Formula & Case & Method & Remark & Result \\
\hline
hydroxylated w-ZnO(0001) with a bridging OH coverage of 5.6 nm⁻² & O atom (in C2H7InNO; bonded to H and In) of the adsorbed product of the step O-In(NMe2)2* + H2O → O-In(NMe2)(OH)* + HNMe2 (earlier: In(NMe2)3 monomer binds at O-H and loses NMe2 as HNMe2), surface coverage 0.92 nm⁻² & r2SCAN+rVV10 & the slab has an unscreened polarization field; the product may have lower forms & O–H bond length 0.96 Å; O–In bond length 2.01 Å; height relative to the topmost heavy atom of the surface before adsorption 3.5 Å \\
pristine Co(0001) & O atom (bonded to C) of intact adsorbed CO, surface coverage 1.19 nm⁻² & PBEsol ΔSCF on r2SCAN+rVV10 geometries & not checked against measurements & O 1s BE shift (after adding the work function of the surface without adsorbates, reference: O attached to C in CO vapor) -6.88 eV \\